Calculated properties

* monoclinic As4Se5 (space group P21): r2SCAN meta-GGA shear modulus of elasticity 3 GPa, elastic modulus (E) 8 GPa
* CdIn2GeAs4 (space group I-42m): HSE06 with spin-orbit coupling where it matters, over all directions electron effective mass m* 0.04 m_e
* monoclinic KLiSi2O5 (space group P21): HSE06 hybrid DFT calculated bandgap energy 6.64 eV
* orthorhombic TlSnI3 (thallium tin triiodide) (space group Cmcm): HSE06 hybrid DFT net magnetization 0.00 μB/atom
* orthorhombic SnTe (stannous telluride) (space group Pnma): r2SCAN, on the structure from r2SCAN+rVV10 optical relative permittivity at the r²SCAN level 20.20; vs experimental value: SnTe (cubic, Fm-3m): electronic permittivity = 46.3 (298 K)
* ScPt2Si (space group Cmcm): r2SCAN meta-GGA ρ_calc 12.11 g/cm³, E_hull (compound itself excluded from the hull) -4 meV/atom, E_coh 6.23 eV atom⁻¹, DOS at the Fermi level 0.25 per eV per atom
* AuAlSiO4 (space group R3c): r2SCAN meta-GGA formation enthalpy -2.26 eV atom⁻¹
* tetragonal SrAuIn3 (space group I4mm): r2SCAN meta-GGA ρ_calc 7.90 g/cm³, E_hull (compound itself excluded from the hull) -21 meV/atom, E_coh 3.04 eV atom⁻¹, DOS at the Fermi level 0.37 per eV per atom